Relaxed structures from a DFT study of these cases:
- (tert-butylimido)tris(dimethylamido)tantalum adsorbed on a full inhibitor layer of (dimethylamino)trimethylsilane (bound by SiMe3(NMe2) → SiC5H14N* + ½ H2; 1.9 per nm²) on bare Ru(0001)
- the reaction Ta(NtBu)(NMe2)3 → C10H26N4Ta* + H* (by C-H scission; Ta(NtBu)(NMe2)3 = (tert-butylimido)tris(dimethylamido)tantalum) at a full inhibitor layer of (dimethylamino)trimethylsilane (bound by SiMe3(NMe2) → SiC5H14N* + ½ H2; 1.9 per nm²) on bare Ru(0001)
- the reaction Ta(NtBu)(NMe2)3 → Ta(NtBu)(NMe2)2* + NMe2* (Ta(NtBu)(NMe2)3 = (tert-butylimido)tris(dimethylamido)tantalum) at a full inhibitor layer of (dimethylamino)trimethylsilane (bound by SiMe3(NMe2) → SiC5H14N* + ½ H2; 1.9 per nm²) on bare Ru(0001)
- the reaction [C5H14NSi]* + Ta(NtBu)(NMe2)3 → NMe2* + [C5H14NSi]Ta(NtBu)(NMe2)2* (Ta(NtBu)(NMe2)3 = (tert-butylimido)tris(dimethylamido)tantalum) at a full inhibitor layer of (dimethylamino)trimethylsilane (bound by SiMe3(NMe2) → SiC5H14N* + ½ H2; 1.9 per nm²) on bare Ru(0001)
- (tert-butylimido)tris(dimethylamido)tantalum adsorbed on a full inhibitor layer of (dimethylamino)trimethylsilane (bound by SiMe3(NMe2) → SiC5H14N* + ½ H2; 1.9 per nm²), less one molecule per cell, on bare Ru(0001)
- the reaction Ta(NtBu)(NMe2)3 → Ta(NtBu)(NMe2)2* + NMe2* (Ta(NtBu)(NMe2)3 = (tert-butylimido)tris(dimethylamido)tantalum) at a full inhibitor layer of (dimethylamino)trimethylsilane (bound by SiMe3(NMe2) → SiC5H14N* + ½ H2; 1.9 per nm²), less one molecule per cell, on bare Ru(0001)

They can include metastable forms and reference structures, such as a clean host or a free molecule. Learned potentials proposed many of the starting structures, and made any amorphous part.

A slab (C25H69N7Ru100Si3Ta), relaxed in r2SCAN+rVV10 with the first 50 atoms held:
205
Lattice="13.485 0 0 -6.7425 11.6784 0 0 0 30" pbc="T T F"
Ru 0 1.557 6
Ru 2.697 1.557 6
Ru 5.394 1.557 6
Ru 8.091 1.557 6
Ru 10.788 1.557 6
Ru -1.349 3.893 6
Ru 1.348 3.893 6
Ru 4.045 3.893 6
Ru 6.742 3.893 6
Ru 9.439 3.893 6
Ru -2.697 6.229 6
Ru 0 6.229 6
Ru 2.697 6.229 6
Ru 5.394 6.229 6
Ru 8.091 6.229 6
Ru -4.046 8.564 6
Ru -1.349 8.564 6
Ru 1.348 8.564 6
Ru 4.045 8.564 6
Ru 6.742 8.564 6
Ru -5.394 10.9 6
Ru -2.697 10.9 6
Ru 0 10.9 6
Ru 2.697 10.9 6
Ru 5.394 10.9 6
Ru 1.348 0.779 8.126
Ru 4.045 0.779 8.126
Ru 6.742 0.779 8.126
Ru 9.439 0.779 8.126
Ru 12.136 0.779 8.126
Ru 0 3.114 8.126
Ru 2.697 3.114 8.126
Ru 5.394 3.114 8.126
Ru 8.091 3.114 8.126
Ru 10.788 3.114 8.126
Ru -1.349 5.45 8.126
Ru 1.348 5.45 8.126
Ru 4.045 5.45 8.126
Ru 6.742 5.45 8.126
Ru 9.439 5.45 8.126
Ru -2.697 7.786 8.126
Ru 0 7.786 8.126
Ru 2.697 7.786 8.126
Ru 5.394 7.786 8.126
Ru 8.091 7.786 8.126
Ru -4.046 10.121 8.126
Ru -1.349 10.121 8.126
Ru 1.348 10.121 8.126
Ru 4.045 10.121 8.126
Ru 6.742 10.121 8.126
Ru 0.008 1.568 10.249
Ru 2.695 1.567 10.238
Ru 5.397 1.569 10.245
Ru 8.095 1.559 10.25
Ru 4.046 3.892 10.249
Ru -2.687 6.22 10.247
Ru -1.339 8.561 10.241
Ru 4.044 8.566 10.248
Ru 6.735 8.558 10.239
Ru 5.383 10.895 10.243
Ru 10.783 1.56 10.251
Ru -1.338 3.888 10.255
Ru 1.347 3.886 10.262
Ru 6.742 3.902 10.254
Ru 9.44 3.89 10.252
Ru -0.001 6.228 10.251
Ru 2.696 6.227 10.258
Ru 5.401 6.232 10.26
Ru 8.079 6.23 10.252
Ru -4.059 8.57 10.253
Ru 1.342 8.569 10.262
Ru -5.382 10.908 10.251
Ru -2.696 10.885 10.252
Ru 0.006 10.887 10.252
Ru 2.688 10.894 10.255
Ru 12.129 0.747 12.291
Ru 1.309 0.755 12.336
Ru 4.035 0.772 12.298
Ru 6.722 0.801 12.296
Ru 9.447 0.805 12.293
Ru 2.721 3.119 12.295
Ru 5.361 3.128 12.285
Ru 8.112 3.093 12.293
Ru 10.761 3.11 12.292
Ru 4.025 5.444 12.295
Ru -1.317 5.467 12.289
Ru 1.355 5.471 12.297
Ru 9.468 5.457 12.3
Ru -2.692 7.8 12.299
Ru -0.004 7.761 12.297
Ru 2.714 7.767 12.294
Ru 5.373 7.805 12.293
Ru 8.136 7.758 12.339
Ru -4.042 10.119 12.299
Ru 4.049 10.086 12.286
Ru 6.758 10.114 12.3
Ru -1.348 10.17 12.341
Ru 0.008 3.145 12.41
Ru 6.709 5.438 12.405
Ru 1.38 10.096 12.412
C 0.046 0.215 14.016
C -1.163 11.525 14.038
H 12.389 0.439 14.138
C 9.189 6.919 14.054
H 6.338 0.725 14.155
H 9.562 5.823 14.17
H 6.854 10.87 14.449
H 4.657 0.291 14.47
H -3.451 7.493 14.491
N -0.001 3.09 14.74
N 6.714 5.443 14.729
N 1.357 10.138 14.748
H 8.656 0.513 14.849
H 11.42 2.577 14.838
H 6.528 3.344 14.823
H -1.716 4.313 14.826
H 3.261 11.042 14.824
H 8.2 3.924 14.877
H 4.708 4.811 14.921
H 4.918 6.569 14.919
H 6.113 8.628 14.924
H 3.025 1.964 14.991
H 1.877 4.061 14.967
H 0.472 5.135 14.973
H -1.104 8.025 14.966
H 1.289 8.025 14.993
H 2.913 8.726 14.973
C -1.379 3.345 15.214
C 7.181 4.128 15.224
C 2.254 11.218 15.219
Si 0.589 1.46 15.292
C 0.848 4.162 15.315
C 5.35 5.631 15.271
Si 7.799 6.792 15.287
C 1.884 8.878 15.322
Si -0.357 10.41 15.292
C 6.82 8.326 15.701
C -1.194 8.803 15.729
C 2.389 1.532 15.768
H 7.537 9.145 15.824
H 2.732 0.506 15.943
H -2.261 9.016 15.856
H -1.416 3.364 16.311
H 7.152 4.086 16.321
H 2.303 11.244 16.316
H 0.824 4.14 16.416
H 5.363 5.618 16.368
H 1.891 8.925 16.421
H 6.287 8.199 16.649
H 12.074 0.891 16.697
H 2.514 2.097 16.697
H -0.81 8.426 16.681
H 6.836 0.693 16.809
H 9.222 5.412 16.835
C -0.339 1.015 16.868
H -1.604 5.59 16.922
H 2.748 5.946 16.907
C 8.555 6.271 16.933
C -0.301 11.359 16.92
H 0.043 0.052 17.224
H 9.151 7.105 17.316
H -1.326 11.449 17.295
H 3.859 7.119 17.643
H -0.196 1.745 17.671
H 7.801 6.034 17.691
H -0.138 6.243 17.677
H 0.282 10.847 17.692
C 2.961 6.517 17.815
H 4.114 4.014 17.879
C -1.143 5.873 17.877
H 2.124 7.193 17.998
H 10.684 3.745 18.074
H -1.745 6.695 18.291
H 5.24 5.153 18.645
C 4.298 4.612 18.775
N -1.088 4.759 18.804
H 1.713 0.612 18.908
C -2.396 4.16 19.007
C 3.136 5.584 19.019
H 2.715 2.048 19.201
N 1.929 4.834 19.204
H 10.366 4.899 19.379
C 1.969 1.389 19.641
H 4.405 3.937 19.626
H 11.137 3.344 19.735
H 12.862 0.586 19.877
Ta 0.448 4.106 19.887
N 0.801 2.152 20.034
H 4.34 7.003 20.16
C 3.422 6.419 20.274
H 2.415 0.884 20.509
H 2.594 7.105 20.463
C -0.224 1.299 20.611
H -1.058 1.895 20.996
H 3.53 5.765 21.142
H -1.359 6.178 21.248
H 0.178 0.724 21.456
N 0.065 4.722 21.756
C -0.738 5.88 22.095
H -0.115 6.74 22.381
H 1.492 3.432 22.602
C 0.895 4.306 22.871
H -1.402 5.661 22.944
H 1.584 5.103 23.188
H 0.277 4.039 23.74
